First-principles data

cobalt zirconium germanide Co$_{2}$ZrGe$_{2}$ [I4/mmm, tetragonal], -0.8% biaxial strain in the (110) plane by r²SCAN (remark: without LO-TO splitting) → highest zone-center phonon frequency 341 cm-1
ordered Ge$_{0.25}$Sn$_{0.75}$O$_{2}$ [Pmmm, orthorhombic] by PBEsol (remark: without LO-TO splitting) → highest zone-center phonon frequency 792 cm-1
strontium bismuth niobium oxide Sr$_{2}$BiNbO$_{6}$ [C2/m, monoclinic] by MACE-MPA-0 (machine-learned potential) (remark: without LO-TO splitting) → highest zone-center phonon frequency 687 cm-1
blue gold (AuIn$_{2}$), +1.5% uniaxial strain along [110] by r²SCAN (remark: without LO-TO splitting) → highest zone-center phonon frequency 120 cm-1
NbO [P-6m2] by HSE06 (remark: without LO-TO splitting) → highest zone-center phonon frequency 402 cm-1
intermetallic FePdCu$_{2}$ [P4mm, tetragonal], +1% uniaxial strain along [100] by r²SCAN (remark: without LO-TO splitting) → highest zone-center phonon frequency 254 cm-1
scandium indium gallium oxide Sc$_{2}$InGaO$_{6}$ [P$\bar{3}$m1, trigonal], -3% uniaxial strain along [0001] by SG4 (remark: without LO-TO splitting) → highest zone-center phonon frequency 668 cm-1
MAX-phase Ti$_{2}$AlN, -2% uniaxial strain along [1-100] by HSE06 (remark: without LO-TO splitting) → highest zone-center phonon frequency 645 cm-1